Computed values

Q: What does r2SCAN+rVV10 give for CsRbO (space group Pnma, #62)?
A: The theoretical Eg is 1.78 eV.

Task: estimate the HSE06 result for GdBi₂I₄Br (space group P2₁/m, #11).
Answer: theoretical Eg 1.78 eV

Task: estimate the r²SCAN result for Mg₂BN₂F (space group Imm2, #44).
Answer: theoretical Eg 3.76 eV

Task: estimate the r²SCAN result for K₄MoO₄ (space group P-1, #2).
Answer: theoretical Eg 1.58 eV

Q: What does HSE06 give for IrSeBr (space group Pmn21)?
A: The theoretical Eg is 0.88 eV.

Task: estimate the HSE06 result for Na₂Pb(CO₃)₂ (space group R-3, #148).
Answer: theoretical Eg 4.72 eV

Q: What does HSE06 give for Rb₂NaAgBr₆ (space group I4/m, #87)?
A: The theoretical Eg is 0.96 eV.

Task: estimate the HSE06 result for Li₃CuI₄ (space group P-43m, #215).
Answer: theoretical Eg 4.20 eV